formula, symmetry, case, theory, remark, result
BiSbSeTe2, Cm, "(010) surface, 4.3 Å film", TPSS, -, ionization energy 4.8 eV
ordered W₀.₅Mo₀.₅Si₂, C2/m, "(100) facet, 3.9 Å film", RPBE, doubtful: it includes the strain energy of another functional's geometry, surface energy 2.2 J/m²